formula & symmetry & theory & result \\
\hline
Y4Te3Se & R-3m & r²SCAN+rVV10 & mean Bader basin volume (Y) 17.0 Å³; mean Bader basin volume (Te) 40.2 Å³; mean Bader basin volume (Se) 32.1 Å³ \\
La6Ag5 & Immm & r2SCAN & mean Bader basin volume (La) 27.3 Å³; mean Bader basin volume (Ag) 31.9 Å³ \\
Br6GaRbZr & No. 163 & r²SCAN+rVV10 & mean Bader basin volume (Rb) 29.3 Å³; mean Bader basin volume (Ga) 23.1 Å³; mean Bader basin volume (Zr) 12.8 Å³; mean Bader basin volume (Br) 41.8 Å³ \\
AsNiRu & No. 11 & r2SCAN & mean Bader basin volume (Ni) 10.2 Å³; mean Bader basin volume (Ru) 14.9 Å³; mean Bader basin volume (As) 13.6 Å³ \\
TaNi4Ir & F-43m & r2SCAN & mean Bader basin volume (Ta) 12.4 Å³; mean Bader basin volume (Ni) 10.4 Å³; mean Bader basin volume (Ir) 17.9 Å³ \\
HfTi3Zn8 & No. 156 & r2SCAN & mean Bader basin volume (Hf) 16.3 Å³; mean Bader basin volume (Ti) 12.9 Å³; mean Bader basin volume (Zn) 15.8 Å³ \\
La3RhSr & No. 194 & r2SCAN & mean Bader basin volume (Sr) 29.6 Å³; mean Bader basin volume (La) 43.0 Å³; mean Bader basin volume (Rh) 32.0 Å³ \\
δ-AlH3O3 & - & r2SCAN & mean Bader basin volume (Al) 3.2 Å³; mean Bader basin volume (O) 13.0 Å³; mean Bader basin volume (H) 1.5 Å³ \\